At the DFT-r2SCAN level, ordered ZnS0.625Se0.375 (space group R3m) shows a unit-cell edge length a of 3.882 Å and a c-axis length of 76.26 Å. According to HSE06+D3(BJ), SbTeCl (space group P3m1) has an effective mass of electrons of 0.18 m0.